wurtzite AlN (P63mc), C on N's site next to O on N's site, charge +1, spin 1/2, about C1 symmetry, nucleus: Al with 3 N at 1.86 to 1.89 Å and 1 C at 2.04 Å, 2.04 Å from the atom with the most spin
functional: HSE06
remark: the isotropic part lacks core polarization
²⁷Al Fermi contact coupling A_iso: 49.9 MHz
²⁷Al anisotropic hyperfine constant b (A∥ = a + 2b): 18.7 MHz